First-principles data

Q: What does PBEsol give for GaAl2BP4 in P3m1 (+0.5% biaxial strain in the (0001) plane)?
A: The cell volume per atom is 18.2 A^3/atom.

Task: estimate the SevenNet-l3i5 (machine-learned potential) result for trigonal CsRbTeF6 in P3 (+1% equibiaxial strain in (0001)).
Answer: cell volume per atom 20.3 A^3/atom

Q: What does rVV10 give for cubic CaLaCuGa in F-43m?
A: The cell volume per atom is 25.1 A^3/atom.

Task: estimate the r²SCAN+D3(BJ)-ATM result for B7NAs6 in R3.
Answer: cell volume per atom 12.2 A^3/atom

Task: estimate the GFN1-xTB (tight binding) result for monoclinic Pb4SnTe5 in C2/m.
Answer: cell volume per atom 29.0 A^3/atom

Q: What does r2SCAN give for cubic HfPtNiZn in F-43m?
A: The cell volume per atom is 15.1 A^3/atom.

Q: What does rSCAN give for trigonal MoAlSi in P3_212?
A: The cell volume per atom is 14.2 A^3/atom.

Q: What does HSE06 give for Au2CuSiTe4 in I-4?
A: The cell volume per atom is 28.2 A^3/atom.

Task: estimate the PBEsol result for trigonal Mg3Zn2HgS6 in P3m1.
Answer: cell volume per atom 21.9 A^3/atom

Q: What does r2SCAN give for Mg3ZnHg2O6 in Pm?
A: The cell volume per atom is 11.8 A^3/atom.

Task: estimate the LDA result for hexagonal KCaScF6 in P-6.
Answer: cell volume per atom 11.4 A^3/atom

Task: estimate the r2SCAN result for Zr2Cu3 in P4/nmm.
Answer: cell volume per atom 16.1 A^3/atom

Task: estimate the LDA result for orthorhombic NiZnGa in Amm2.
Answer: cell volume per atom 14.1 A^3/atom

Q: What does LDA give for tetragonal ordered Ba0.25Ca0.75S in P4/mmm?
A: The cell volume per atom is 24.3 A^3/atom.

Task: estimate the PET-OMat-S (machine-learned potential) result for CrMoCo8 in P4/m.
Answer: cell volume per atom 11.2 A^3/atom

Task: estimate the r2SCAN result for orthorhombic Ga4AlSb3As2 in Imm2.
Answer: cell volume per atom 26.4 A^3/atom